Simulation summary

[PBEsol] CHfMoN (Pmn21): bulk modulus B_0 = 279 GPa
[r2SCAN] Al2CaGeO8Si (P3): E_form = -2.9 eV per atom